Calculated properties

C2GeSn3 (space group Cmc21) was studied in PBE+D3, where its density of states N(E) averaged over approximately EF ± 0.4 eV equals 0.112 states/eV per atom.